Computed values

Compound; Theory; Remark; Result
GaSb/In₀.₇₅Al₀.₁₈₇₅Ga₀.₀₆₂₅As, pseudomorphic on GaSb(001); HSE06+SOC; -; "conduction-band edge of In₀.₇₅Al₀.₁₈₇₅Ga₀.₀₆₂₅As above that of GaSb -0.661 eV; valence-band edge of GaSb above that of In₀.₇₅Al₀.₁₈₇₅Ga₀.₀₆₂₅As 0.587 eV; theoretical bandgap of GaSb 0.589 eV; theoretical bandgap of In₀.₇₅Al₀.₁₈₇₅Ga₀.₀₆₂₅As 0.516 eV"
Si0.96875Sn0.03125/Si0.875Ge0.125 on Si(001); HSE06+SOC; -; "conduction-band edge of Si₀.₈₇₅Ge₀.₁₂₅ above that of Si₀.₉₆₈₇₅Sn₀.₀₃₁₂₅ 0.0437 eV; valence-band edge of Si₀.₉₆₈₇₅Sn₀.₀₃₁₂₅ above that of Si₀.₈₇₅Ge₀.₁₂₅ 0.00746 eV; theoretical bandgap of Si₀.₉₆₈₇₅Sn₀.₀₃₁₂₅ 0.971 eV; theoretical bandgap of Si₀.₈₇₅Ge₀.₁₂₅ 1.02 eV"
GaSb/In0.625Al0.1875Ga0.1875As0.6875Sb0.3125 on GaSb(001); HSE06+SOC; -; "conduction-band edge of In₀.₆₂₅Al₀.₁₈₇₅Ga₀.₁₈₇₅As₀.₆₈₇₅Sb₀.₃₁₂₅ above that of GaSb -0.547 eV; valence-band edge of GaSb above that of In₀.₆₂₅Al₀.₁₈₇₅Ga₀.₁₈₇₅As₀.₆₈₇₅Sb₀.₃₁₂₅ 0.396 eV; theoretical bandgap of GaSb 0.589 eV; theoretical bandgap of In₀.₆₂₅Al₀.₁₈₇₅Ga₀.₁₈₇₅As₀.₆₈₇₅Sb₀.₃₁₂₅ 0.438 eV"
ZnO/CdZnO (Cd fraction 0.1875), pseudomorphic on ZnO(0001); HSE06+SOC; -; "conduction-band edge of Cd₀.₁₈₇₅Zn₀.₈₁₂₅O above that of ZnO -0.462 eV; theoretical bandgap of ZnO 2.47 eV; theoretical bandgap of Cd₀.₁₈₇₅Zn₀.₈₁₂₅O 1.91 eV"
HgZnSe (Hg fraction 0.5)/CdS, pseudomorphic on InP(001); HSE06+SOC; -; "conduction-band edge of CdS above that of Hg₀.₅Zn₀.₅Se 0.439 eV; valence-band edge of Hg₀.₅Zn₀.₅Se above that of CdS 0.808 eV; theoretical bandgap of Hg₀.₅Zn₀.₅Se 0.845 eV; theoretical bandgap of CdS 2.09 eV"
AlGaP (Al fraction 0.25)/GaP, pseudomorphic on GaP(001); HSE06+SOC; -; "conduction-band edge of GaP above that of Al₀.₂₅Ga₀.₇₅P 0.139 eV; valence-band edge of Al₀.₂₅Ga₀.₇₅P above that of GaP -0.147 eV; theoretical bandgap of Al₀.₂₅Ga₀.₇₅P 2.23 eV; theoretical bandgap of GaP 2.22 eV"
AlAs/In0.0625Ga0.9375As on GaAs(001); HSE06+SOC; -; "conduction-band edge of In₀.₀₆₂₅Ga₀.₉₃₇₅As above that of AlAs -0.168 eV; valence-band edge of AlAs above that of In₀.₀₆₂₅Ga₀.₉₃₇₅As -0.612 eV; theoretical bandgap of AlAs 1.97 eV; theoretical bandgap of In₀.₀₆₂₅Ga₀.₉₃₇₅As 1.19 eV"
AlGaSb (Al fraction 0.0625)/In₀.₁₈₇₅Al₀.₂₅Ga₀.₅₆₂₅Sb, pseudomorphic on In₀.₃₇₅Al₀.₆₂₅Sb(001); HSE06+SOC; -; "conduction-band edge of In₀.₁₈₇₅Al₀.₂₅Ga₀.₅₆₂₅Sb above that of Al₀.₀₆₂₅Ga₀.₉₃₇₅Sb 0.189 eV; valence-band edge of Al₀.₀₆₂₅Ga₀.₉₃₇₅Sb above that of In₀.₁₈₇₅Al₀.₂₅Ga₀.₅₆₂₅Sb 0.147 eV; theoretical bandgap of Al₀.₀₆₂₅Ga₀.₉₃₇₅Sb 0.216 eV; theoretical bandgap of In₀.₁₈₇₅Al₀.₂₅Ga₀.₅₆₂₅Sb 0.553 eV"
In₀.₉₃₇₅Al₀.₀₆₂₅As₀.₈₇₅Sb₀.₁₂₅/In₀.₆₂₅Al₀.₃₇₅As₀.₈₁₂₅Sb₀.₁₈₇₅, pseudomorphic on GaSb(001); HSE06+SOC; -; "conduction-band edge of In₀.₆₂₅Al₀.₃₇₅As₀.₈₁₂₅Sb₀.₁₈₇₅ above that of In₀.₉₃₇₅Al₀.₀₆₂₅As₀.₈₇₅Sb₀.₁₂₅ 0.397 eV; valence-band edge of In₀.₉₃₇₅Al₀.₀₆₂₅As₀.₈₇₅Sb₀.₁₂₅ above that of In₀.₆₂₅Al₀.₃₇₅As₀.₈₁₂₅Sb₀.₁₈₇₅ 0.0638 eV; theoretical bandgap of In₀.₉₃₇₅Al₀.₀₆₂₅As₀.₈₇₅Sb₀.₁₂₅ 0.250 eV; theoretical bandgap of In₀.₆₂₅Al₀.₃₇₅As₀.₈₁₂₅Sb₀.₁₈₇₅ 0.711 eV"
InGaP (In fraction 0.5)/AlGaAs (Al fraction 0.4375), pseudomorphic on GaAs(001); HSE06+SOC; -; "conduction-band edge of Al₀.₄₃₇₅Ga₀.₅₆₂₅As above that of In₀.₅Ga₀.₅P 0.205 eV; valence-band edge of In₀.₅Ga₀.₅P above that of Al₀.₄₃₇₅Ga₀.₅₆₂₅As -0.230 eV; theoretical bandgap of In₀.₅Ga₀.₅P 1.94 eV; theoretical bandgap of Al₀.₄₃₇₅Ga₀.₅₆₂₅As 1.92 eV"
NaTaO₃/LaAlO₃, pseudomorphic on Sr₀.₅Pb₀.₅GeO₃(001); a dielectric-dependent hybrid+SOC; this method failed a lab check: barrier for electrons; conduction-band edge of LaAlO₃ above that of NaTaO₃ 1.42 eV
MgZnO (Mg fraction 0.25)/MgZnO (Mg fraction 0.375), pseudomorphic on GaN(0001); HSE06+SOC; -; "conduction-band edge of Mg₀.₃₇₅Zn₀.₆₂₅O above that of Mg₀.₂₅Zn₀.₇₅O 0.183 eV; theoretical bandgap of Mg₀.₂₅Zn₀.₇₅O 3.02 eV; theoretical bandgap of Mg₀.₃₇₅Zn₀.₆₂₅O 3.33 eV"
In0.4375Ga0.5625Sb/In0.125Al0.875Sb on Al0.25Ga0.75Sb(001); HSE06+SOC; -; "conduction-band edge of In₀.₁₂₅Al₀.₈₇₅Sb above that of In₀.₄₃₇₅Ga₀.₅₆₂₅Sb 0.595 eV; valence-band edge of In₀.₄₃₇₅Ga₀.₅₆₂₅Sb above that of In₀.₁₂₅Al₀.₈₇₅Sb 0.460 eV; theoretical bandgap of In₀.₄₃₇₅Ga₀.₅₆₂₅Sb 0.319 eV; theoretical bandgap of In₀.₁₂₅Al₀.₈₇₅Sb 1.37 eV"
ZnCdSe (Zn fraction 0.1875)/Hg₀.₃₇₅Cd₀.₁₂₅Mg₀.₅S₀.₃₇₅Se₀.₆₂₅, pseudomorphic on Zn₀.₁₂₅Cd₀.₈₇₅Se(001); HSE06+SOC; -; "conduction-band edge of Hg₀.₃₇₅Cd₀.₁₂₅Mg₀.₅S₀.₃₇₅Se₀.₆₂₅ above that of Zn₀.₁₈₇₅Cd₀.₈₁₂₅Se 0.0436 eV; valence-band edge of Zn₀.₁₈₇₅Cd₀.₈₁₂₅Se above that of Hg₀.₃₇₅Cd₀.₁₂₅Mg₀.₅S₀.₃₇₅Se₀.₆₂₅ 0.215 eV; theoretical bandgap of Zn₀.₁₈₇₅Cd₀.₈₁₂₅Se 1.48 eV; theoretical bandgap of Hg₀.₃₇₅Cd₀.₁₂₅Mg₀.₅S₀.₃₇₅Se₀.₆₂₅ 1.74 eV"
InP/InAlP (In fraction 0.5), pseudomorphic on In₀.₇₅Al₀.₂₅P(001); HSE06+SOC; -; "conduction-band edge of In₀.₅Al₀.₅P above that of InP 0.316 eV; valence-band edge of InP above that of In₀.₅Al₀.₅P 0.268 eV; theoretical bandgap of InP 1.41 eV; theoretical bandgap of In₀.₅Al₀.₅P 1.99 eV"
In0.25Al0.6875Ga0.0625As0.4375P0.5625/AlAs on GaAs0.875Sb0.125(001); HSE06+SOC; -; "conduction-band edge of AlAs above that of In₀.₂₅Al₀.₆₈₇₅Ga₀.₀₆₂₅As₀.₄₃₇₅P₀.₅₆₂₅ 0.0388 eV; valence-band edge of In₀.₂₅Al₀.₆₈₇₅Ga₀.₀₆₂₅As₀.₄₃₇₅P₀.₅₆₂₅ above that of AlAs -0.0544 eV; theoretical bandgap of In₀.₂₅Al₀.₆₈₇₅Ga₀.₀₆₂₅As₀.₄₃₇₅P₀.₅₆₂₅ 1.94 eV; theoretical bandgap of AlAs 1.93 eV"